1. shorted capacitor of tetragonal (P42/nmc) Hf0.5Zr0.5O2 (100) between O-ended IrO2(100) electrodes, 8 cation planes thick, ordered alloy, clamped to the polar phase's lattice, pseudocubic indices, fourfold axis in the plane along the polar phase's long axis, rutile IrO2 strained to fit the film, abrupt single-domain model: r²SCAN+rVV10 (remark: the same calculation in HSE06 missed its lab check; an electrode reconstructed) Schottky barrier for electrons, averaged over the two electrodes 2.66 eV, EF − E_VBM (mean of both interfaces) 2.05 eV
2. shorted capacitor of tetragonal (P4mm) PbZr0.5Ti0.5O3 (001) between Ru(0001) electrodes, 11 cation planes thick, ending in (Zr,Ti)O2, ordered alloy, hcp Ru strained to fit the film, abrupt single-domain model: r²SCAN+rVV10 (remark: the same calculation in HSE06 missed its lab check) conduction-band offset from the electrode Fermi level (P away from the interface) 0.95 eV, n-type Schottky barrier with polarisation pointing towards the interface 0.66 eV, φBp at the interface where P points from the electrode into the film 1.87 eV, hole injection barrier at the electrode to which the polarization points 2.16 eV
3. a shorted capacitor of wurtzite Al0.75Y0.25N (0001) between W(110) electrodes, 8 cation planes thick, ordered alloy with zigzag chains of the rarer cation, bcc W strained to fit the film, single domain: spin-polarized r²SCAN+rVV10 on geometries relaxed without spin (remark: the same calculation in HSE06 missed its lab check; the electrode is strained by up to 5.4%; an interface reacted) conduction-band offset from the electrode Fermi level (P away from the interface) 0.77 eV, n-type Schottky barrier with polarisation pointing towards the interface 1.62 eV, φBp at the interface where P points from the electrode into the film 2.53 eV, hole injection barrier at the electrode to which the polarization points 1.67 eV
4. short-circuited RuAl(110)/Hf0.5Zr0.5O2(001)/RuAl(110) capacitor with a ferroelectric Pca2_1 film, film 8 cation planes thick, ordered alloy, RuAl (CsCl type) coherently strained to the film, abrupt single-domain model, polarization relative to cubic fluorite, top interface with 1/2 N added per outermost cation, polarized away from the top interface: r²SCAN+rVV10 (remark: the same calculation in HSE06 missed its lab check) conduction-band offset from the electrode Fermi level (P away from the interface) 1.76 eV, n-type Schottky barrier with polarisation pointing towards the interface 1.68 eV, φBp at the interface where P points from the electrode into the film 2.86 eV, hole injection barrier at the electrode to which the polarization points 2.93 eV
5. short-circuited Ru(0001)/HfO2(111)/Ru(0001) capacitor with a polar Pca2_1 film, 6 cation planes thick, hcp Ru strained to fit the film, abrupt single-domain model, polarization counted from cubic fluorite, with 1/2 O removed and 1/2 F added for each outermost cation at its top interface, polarized toward the top interface: PBEsol on r²SCAN+rVV10 geometries (remark: the same calculation in HSE06 missed its lab check) conduction-band offset from the electrode Fermi level (P away from the interface) 1.80 eV, n-type Schottky barrier with polarisation pointing towards the interface 1.91 eV, φBp at the interface where P points from the electrode into the film 2.54 eV, hole injection barrier at the electrode to which the polarization points 2.43 eV
6. short-circuited Pt/o-Hf0.5Zr0.5O2/Pt heterostructure (polar Pca2_1 phase, all layers (111)-oriented), 6 cation planes thick, ordered alloy, fcc Pt strained to fit the film, abrupt single-domain model, polarization counted from cubic fluorite, with 1/2 O added for each outermost cation at its top interface, polarized toward the top interface: RPBE on r²SCAN+rVV10 geometries (remark: the same calculation in HSE06 missed its lab check; an electrode reconstructed; the film became distorted at an interface) conduction-band offset from the electrode Fermi level (P away from the interface) 2.39 eV, n-type Schottky barrier with polarisation pointing towards the interface 3.25 eV, φBp at the interface where P points from the electrode into the film 1.80 eV, hole injection barrier at the electrode to which the polarization points 0.94 eV
7. a shorted capacitor of wurtzite Al0.67Sc0.33N (0001) between Pt(111) electrodes, 8 cation planes thick, ordered alloy with zigzag chains of the rarer cation, fcc Pt strained to fit the film, abrupt single-domain model, with Mo in place of the metal of the electrode's first plane at its top interface, polarized away from the top interface: PBEsol on r²SCAN+rVV10 geometries (remark: the same calculation in HSE06 missed its lab check; an electrode reconstructed) conduction-band offset from the electrode Fermi level (P away from the interface) 0.58 eV, n-type Schottky barrier with polarisation pointing towards the interface 1.95 eV, φBp at the interface where P points from the electrode into the film 2.35 eV, hole injection barrier at the electrode to which the polarization points 0.98 eV
8. short-circuited capacitor of tetragonal P4mm PbTiO3(001) with Co-terminated CoAl(001) electrodes, TiO2-terminated bottom, PbO-terminated top, 16 cation monolayers, CsCl-prototype CoAl electrodes strained to match the film, abrupt single-domain supercell, polarization pointing toward the top electrode: r²SCAN+rVV10 (remark: the same calculation in HSE06 missed its lab check; carriers spilled into the film in r2SCAN+rVV10, so barriers and fields reflect a pinned band edge, not the interface) conduction-band offset from the electrode Fermi level (P away from the interface) 0.87 eV, n-type Schottky barrier with polarisation pointing towards the interface -0.20 eV, φBp at the interface where P points from the electrode into the film 1.12 eV, hole injection barrier at the electrode to which the polarization points 2.20 eV
9. wurtzite Al0.75Y0.25N(0001) film sandwiched between C-terminated TaC(111) electrodes under short-circuit conditions, tFE = 8 cation layers, ordered alloy (minority-cation zigzag chains), B1-TaC strained to match the FE, single domain, abrupt electrode/FE interfaces: HSE06 band edges on the r²SCAN+rVV10 line-up (remark: this method missed its lab check; the electrode is strained by up to 6.2%) conduction-band offset from the electrode Fermi level (P away from the interface) 1.28 eV, n-type Schottky barrier with polarisation pointing towards the interface 2.21 eV, φBp at the interface where P points from the electrode into the film 2.75 eV, hole injection barrier at the electrode to which the polarization points 1.82 eV
10. a shorted capacitor of wurtzite Al0.67Sc0.33N (0001) between Mo(110) electrodes, 8 cation planes thick, ordered alloy with zigzag chains of the rarer cation, bcc Mo strained to fit the film, abrupt single-domain model, with Al in place of the metal of the electrode's first plane at its top interface, polarized away from the top interface: LDA on r²SCAN+rVV10 geometries (remark: the same calculation in HSE06 missed its lab check; an electrode reconstructed) conduction-band offset from the electrode Fermi level (P away from the interface) 0.47 eV, n-type Schottky barrier with polarisation pointing towards the interface 1.16 eV, φBp at the interface where P points from the electrode into the film 2.41 eV, hole injection barrier at the electrode to which the polarization points 1.72 eV
11. a shorted capacitor of wurtzite Zn0.67Mg0.33O (0001) between N-ended VN(111) electrodes, 8 cation planes thick, ordered alloy with zigzag chains of the rarer cation, rock-salt VN strained to fit the film, abrupt single-domain model: PBEsol with a finer k-mesh on r²SCAN+rVV10 geometries (remark: the same calculation in HSE06 missed its lab check; an electrode reconstructed; a band edge may be pinned at the Fermi level) conduction-band offset from the electrode Fermi level (P away from the interface) 0.05 eV, n-type Schottky barrier with polarisation pointing towards the interface 0.44 eV, φBp at the interface where P points from the electrode into the film 1.57 eV, hole injection barrier at the electrode to which the polarization points 1.18 eV
12. MFM capacitor at V = 0 (film: Pca21 Hf0.5Zr0.5O2 (001), both electrodes: TiN (111) with Ti termination), 8 cation planes thick, ordered alloy, rock-salt TiN strained to fit the film, abrupt single-domain model, polarization counted from cubic fluorite, with Nb in place of all the outermost cations and 1/2 O added for each outermost cation at its top interface, polarized away from the top interface: TASK on r²SCAN+rVV10 geometries (remark: the same calculation in HSE06 missed its lab check; the film became distorted at an interface) conduction-band offset from the electrode Fermi level (P away from the interface) 1.92 eV, n-type Schottky barrier with polarisation pointing towards the interface 0.49 eV, φBp at the interface where P points from the electrode into the film 3.39 eV, hole injection barrier at the electrode to which the polarization points 4.81 eV
13. short-circuited capacitor of tetragonal P4mm BaTiO3 (001) between a SrO-terminated SrRuO3(001) bottom electrode and a Pt(001) top electrode, 17 cation planes terminated by TiO2, cubic perovskite SrRuO3 and fcc Pt electrodes strained to the film, abrupt, single domain, P pointing away from the top electrode: HSE06 band edges on the r²SCAN+rVV10 line-up (remark: this method missed its lab check; sensitive to spin; a band edge is near the Fermi level in r2SCAN+rVV10, so carriers may spill into the film) conduction-band offset from the electrode Fermi level (P away from the interface) 0.77 eV, n-type Schottky barrier with polarisation pointing towards the interface 0.57 eV, φBp at the interface where P points from the electrode into the film 2.56 eV, hole injection barrier at the electrode to which the polarization points 2.76 eV
14. short-circuited Ru(0001)/Hf0.5Zr0.5O2(111)/Ru(0001) capacitor with a polar Pca2_1 film, 6 cation planes thick, ordered alloy, hcp Ru strained to fit the film, abrupt single-domain model, polarization counted from cubic fluorite, with Mo in place of all the outermost cations and 1 O added for each outermost cation at its top interface, polarized away from the top interface: PBEsol with a finer k-mesh on r²SCAN+rVV10 geometries (remark: the same calculation in HSE06 missed its lab check) conduction-band offset from the electrode Fermi level (P away from the interface) 2.18 eV, n-type Schottky barrier with polarisation pointing towards the interface 1.82 eV, φBp at the interface where P points from the electrode into the film 1.86 eV, hole injection barrier at the electrode to which the polarization points 2.22 eV
15. a shorted capacitor of polar (Pca21) Hf0.5Zr0.5O2 (001) between Ta-ended TaN(111) electrodes, 8 cation planes thick, ordered alloy, rock-salt TaN strained to fit the film, abrupt single-domain model, polarization counted from cubic fluorite, with 1/2 H added for each outermost cation at its top interface, polarized toward the top interface: HSE06 band edges on the r²SCAN+rVV10 line-up (remark: this method missed its lab check; an electrode reconstructed) conduction-band offset from the electrode Fermi level (P away from the interface) 1.46 eV, n-type Schottky barrier with polarisation pointing towards the interface 1.37 eV, φBp at the interface where P points from the electrode into the film 4.33 eV, hole injection barrier at the electrode to which the polarization points 4.42 eV
16. shorted capacitor of wurtzite AlN (0001) on Pt(111) and under Ti-ended TiN(111), 8 cation planes thick, fcc Pt and rock-salt TiN strained to fit the film, abrupt single-domain model, polarized toward the top interface: r²SCAN+rVV10 (remark: the same calculation in HSE06 missed its lab check; an electrode reconstructed) conduction-band offset from the electrode Fermi level (P away from the interface) 3.46 eV, n-type Schottky barrier with polarisation pointing towards the interface 2.58 eV, φBp at the interface where P points from the electrode into the film 1.44 eV, hole injection barrier at the electrode to which the polarization points 2.33 eV
17. a shorted capacitor of wurtzite Al0.86B0.14N (0001) between Ti-ended TiN(111) electrodes, 8 cation planes thick, ordered alloy with zigzag chains of the rarer cation, rock-salt TiN strained to fit the film, single domain: TASK on r²SCAN+rVV10 geometries (remark: the same calculation in HSE06 missed its lab check; an interface reacted) conduction-band offset from the electrode Fermi level (P away from the interface) 2.36 eV, n-type Schottky barrier with polarisation pointing towards the interface 2.96 eV, φBp at the interface where P points from the electrode into the film 3.78 eV, hole injection barrier at the electrode to which the polarization points 3.18 eV
18. a shorted capacitor of polar (Pca21) Hf0.5Zr0.5O2 (001) between O-ended RuO2(100) electrodes, 8 cation planes thick, ordered alloy, rutile RuO2 strained to fit the film, abrupt single-domain model, polarization counted from cubic fluorite, with 1/2 O removed and 1/2 N added for each outermost cation at its top interface, polarized toward the top interface: spin-polarized r²SCAN+rVV10 on geometries relaxed without spin (remark: the same calculation in HSE06 missed its lab check; an electrode reconstructed; the film became distorted at an interface) conduction-band offset from the electrode Fermi level (P away from the interface) 3.79 eV, n-type Schottky barrier with polarisation pointing towards the interface 1.90 eV, φBp at the interface where P points from the electrode into the film 0.82 eV, hole injection barrier at the electrode to which the polarization points 2.71 eV
19. short-circuited Mo(110)/Hf0.5Zr0.5O2(001)/Mo(110) capacitor with a polar Pca2_1 film, 8 cation planes thick, ordered alloy, bcc Mo strained to fit the film, single domain, polarization counted from cubic fluorite, with Ge in place of all the outermost cations at its top interface, polarized away from the top interface: r²SCAN+rVV10 (remark: the same calculation in HSE06 missed its lab check; an interface reacted; the film became distorted at an interface) conduction-band offset from the electrode Fermi level (P away from the interface) 2.72 eV, n-type Schottky barrier with polarisation pointing towards the interface 1.47 eV, φBp at the interface where P points from the electrode into the film 1.92 eV, hole injection barrier at the electrode to which the polarization points 3.16 eV
20. MFM capacitor at V = 0 (film: Pca21 ZrO2 (001), both electrodes: TiN (111) with Ti termination), 8 cation planes thick, rock-salt TiN strained to fit the film, abrupt single-domain model, polarization counted from cubic fluorite, with 1/2 O removed and 1/2 F added for each outermost cation at its top interface, polarized toward the top interface: r²SCAN+rVV10 (remark: the same calculation in HSE06 missed its lab check) conduction-band offset from the electrode Fermi level (P away from the interface) 0.87 eV, n-type Schottky barrier with polarisation pointing towards the interface 0.68 eV, φBp at the interface where P points from the electrode into the film 3.56 eV, hole injection barrier at the electrode to which the polarization points 3.76 eV
21. short-circuited W(110)/Hf0.5Zr0.5O2(001)/W(110) capacitor with a polar Pca2_1 film, 8 cation planes thick, ordered alloy, bcc W strained to fit the film, abrupt single-domain model, polarization counted from cubic fluorite, with Mo in place of all the outermost cations and 1 O added for each outermost cation at its top interface, polarized toward the top interface: RPBE on r²SCAN+rVV10 geometries (remark: the same calculation in HSE06 missed its lab check) conduction-band offset from the electrode Fermi level (P away from the interface) 1.39 eV, n-type Schottky barrier with polarisation pointing towards the interface 1.99 eV, φBp at the interface where P points from the electrode into the film 2.79 eV, hole injection barrier at the electrode to which the polarization points 2.18 eV
22. a shorted capacitor of polar (Pca21) ZrO2 (001) between Ti-ended TiC(111) electrodes, 8 cation planes thick, rock-salt TiC strained to fit the film, abrupt single-domain model, polarization counted from cubic fluorite: HSE06 band edges on the r²SCAN+rVV10 line-up (remark: this method missed its lab check; the film became distorted at an interface) conduction-band offset from the electrode Fermi level (P away from the interface) 0.94 eV, n-type Schottky barrier with polarisation pointing towards the interface 0.81 eV, φBp at the interface where P points from the electrode into the film 4.60 eV, hole injection barrier at the electrode to which the polarization points 4.72 eV
23. a shorted capacitor of tetragonal (P4mm) PbZr0.5Ti0.5O3 (001) between V(001) electrodes, 16 cation planes thick, ending in (Zr,Ti)O2 below and PbO above, ordered alloy, bcc V strained to fit the film, single domain, polarized toward the top interface: PBEsol with a finer k-mesh on r²SCAN+rVV10 geometries (remark: the same calculation in HSE06 missed its lab check; the electrode is strained by up to 5.3%; a band edge is near the Fermi level in r2SCAN+rVV10, so carriers may spill into the film) conduction-band offset from the electrode Fermi level (P away from the interface) 0.07 eV, n-type Schottky barrier with polarisation pointing towards the interface 0.49 eV, φBp at the interface where P points from the electrode into the film 2.32 eV, hole injection barrier at the electrode to which the polarization points 1.90 eV
24. (0001)-oriented wurtzite AlN between shorted (111)-oriented niobium electrodes, 8-cation-layer monodomain film, abrupt interfaces, body-centered cubic niobium strained to match: HSE06 band edges on the r²SCAN+rVV10 line-up (remark: this method missed its lab check; an electrode reconstructed) conduction-band offset from the electrode Fermi level (P away from the interface) 2.55 eV, n-type Schottky barrier with polarisation pointing towards the interface 2.77 eV, φBp at the interface where P points from the electrode into the film 3.12 eV, hole injection barrier at the electrode to which the polarization points 2.90 eV
25. (0001)-oriented wurtzite Al0.67Sc0.33N between shorted (110)-oriented tungsten electrodes, 8 cation planes thick, ordered alloy with zigzag chains of the rarer cation, bcc W strained to fit the film, abrupt single-domain model, with 2/3 N added for each outermost cation at its top interface, polarized toward the top interface: LDA on r²SCAN+rVV10 geometries (remark: the same calculation in HSE06 missed its lab check) conduction-band offset from the electrode Fermi level (P away from the interface) 0.67 eV, n-type Schottky barrier with polarisation pointing towards the interface 1.65 eV, φBp at the interface where P points from the electrode into the film 2.15 eV, hole injection barrier at the electrode to which the polarization points 1.17 eV
26. MFM capacitor at V = 0 (film: Pca21 HfO2 (001), both electrodes: TiN (111) with N termination), film thickness 8 cation planes, misfit strain taken up by rock-salt TiN, sharp interfaces, no domain walls, P measured from cubic fluorite: r²SCAN+rVV10 (remark: the same calculation in HSE06 missed its lab check; an electrode reconstructed) conduction-band offset from the electrode Fermi level (P away from the interface) 2.91 eV, n-type Schottky barrier with polarisation pointing towards the interface 4.81 eV, φBp at the interface where P points from the electrode into the film 2.16 eV, hole injection barrier at the electrode to which the polarization points 0.27 eV
27. (0001)-oriented wurtzite Al0.86Sc0.14N between shorted (111)-oriented rhodium electrodes, thickness 8 cation planes, cation-ordered alloy (zigzag chains of the less abundant cation), fcc-Rh strained in plane to the ferroelectric, atomically sharp interfaces, monodomain: r²SCAN+rVV10 (remark: the same calculation in HSE06 missed its lab check) conduction-band offset from the electrode Fermi level (P away from the interface) 2.25 eV, n-type Schottky barrier with polarisation pointing towards the interface 2.33 eV, φBp at the interface where P points from the electrode into the film 1.64 eV, hole injection barrier at the electrode to which the polarization points 1.55 eV
28. capacitor stack at 0 V (film: wurtzite Al0.75Y0.25N (0001), both electrodes: Co (0001)), monodomain film with 8 cation planes and abrupt contacts, chemically ordered with the minority cation in zigzag chains, lattice mismatch taken up by straining the hcp Co: PBEsol on r²SCAN+rVV10 geometries (remark: the same calculation in HSE06 missed its lab check) conduction-band offset from the electrode Fermi level (P away from the interface) 1.09 eV, n-type Schottky barrier with polarisation pointing towards the interface 1.34 eV, φBp at the interface where P points from the electrode into the film 1.63 eV, hole injection barrier at the electrode to which the polarization points 1.38 eV
29. metal–ferroelectric–metal stack (P4mm KNbO3 (001) film, TiN (001) electrodes, short-circuited), 16 cation planes thick, ending in NbO2 below and KO above, rock-salt TiN strained to fit the film, started as one domain, polarized toward the top interface, polarity named as it started: HSE06 band edges on the r²SCAN+rVV10 line-up (remark: this method missed its lab check; the electrode is strained by up to 6.0%; the film split into two opposed domains, so its polarization and field are only means; carriers spilled into the film in r2SCAN+rVV10, so barriers and fields reflect a pinned band edge, not the interface; rough, as the potential in the film isn't linear) conduction-band offset from the electrode Fermi level (P away from the interface) -0.09 eV, n-type Schottky barrier with polarisation pointing towards the interface -0.39 eV, φBp at the interface where P points from the electrode into the film 2.94 eV, hole injection barrier at the electrode to which the polarization points 3.25 eV
30. short-circuited Mo(110)/ZrO2(001)/Mo(110) capacitor with a polar Pca2_1 film, 8 cation planes, body-centred cubic Mo strained to fit the film, ideally sharp interfaces, monodomain, P taken relative to cubic fluorite, top interface with 1/2 F added and 1/2 O removed per outermost cation, P toward the top interface: RPBE on r²SCAN+rVV10 geometries (remark: the same calculation in HSE06 missed its lab check) conduction-band offset from the electrode Fermi level (P away from the interface) 1.27 eV, n-type Schottky barrier with polarisation pointing towards the interface 1.44 eV, φBp at the interface where P points from the electrode into the film 2.67 eV, hole injection barrier at the electrode to which the polarization points 2.50 eV
31. capacitor stack at 0 V (film: wurtzite Zn0.67Mg0.33O (0001), both electrodes: Zr (0001)), single-domain film of 8 cation layers, zigzag-chain ordering of the minority cation, hcp Zr coherently strained to the film: RPBE on r²SCAN+rVV10 geometries (remark: the same calculation in HSE06 missed its lab check; an interface reacted; carriers spilled into the film in r2SCAN+rVV10, so barriers and fields reflect a pinned band edge, not the interface) conduction-band offset from the electrode Fermi level (P away from the interface) -0.89 eV, n-type Schottky barrier with polarisation pointing towards the interface -0.07 eV, φBp at the interface where P points from the electrode into the film 2.71 eV, hole injection barrier at the electrode to which the polarization points 1.88 eV